Formula, System, Functional, Remark, per-cell infrared absorption intensity for light polarized normal to the surface [km/mol]
(101̄0) face of AlN whose topmost Al atoms each carry one NH₂ and whose topmost N atoms each carry one H, "band of the symmetric N-H stretch of weakly hydrogen-bonded NH2 bonded to Hf (one mode per cell) at the reacting site before the step N-H* + N-Hf(NH2)3* → (N)2Hf(NH2)2* + NH3 (earlier: HfCl4 binds at N-H and loses Cl as HCl, then NH3 replaces the grafted group's Cl with NH2, releasing HCl (three times)), supercell cross-section 0.9 nm²", r2SCAN+rVV10, not checked against measurements, 0.3